Calculated properties

We ran Boltzmann transport at a constant relaxation time (r2SCAN's bands fitted to HSE06's, with spin-orbit coupling) on Y2GeCl2 [R-3m] (temperature: 600, bands: hse06, doping: 20) and found that its S (n-type, 10²⁰ cm⁻³, 600 K, constant τ) is -248 μV/K, its electron m*<sub>cond</sub> at n = 10²⁰ cm⁻³ and 600 K is 0.40 mₑ, its n-type Fermi surface complexity factor N<sub>v</sub>*K* at 10²⁰ cm⁻³ and 600 K is 7.6, its maximum n-type power factor at 600 K (τ = 10 fs) is 51.0 μW/(cm K²), its doping-optimised n-type power factor along the most favourable axis at 600 K for a 10 fs scattering time is 76.4 μW/(cm K²) and its peak σS² along the most favorable axis relative to σS² along the least favorable axis at equal n-type doping (600 K) is 162.1.
When Li<sub>4</sub>CaAs<sub>2</sub> [P6<sub>3</sub>/mmc, #194] (temperature: 600, bands: hse06, doping: 20) is calculated with Boltzmann transport at a constant relaxation time (r2SCAN's bands fitted to HSE06's, with spin-orbit coupling), the S (n-type, 10²⁰ cm⁻³, 600 K, constant τ) is -270 μV/K, the electron m*<sub>cond</sub> at n = 10²⁰ cm⁻³ and 600 K is 0.66 mₑ, the n-type Fermi surface complexity factor N<sub>v</sub>*K* at 10²⁰ cm⁻³ and 600 K is 4.7, the maximum n-type power factor at 600 K (τ = 10 fs) is 39.5 μW/(cm K²), the doping-optimised n-type power factor along the most favourable axis at 600 K for a 10 fs scattering time is 65.0 μW/(cm K²) and the peak σS² along the most favorable axis relative to σS² along the least favorable axis at equal n-type doping (600 K) is 2.5.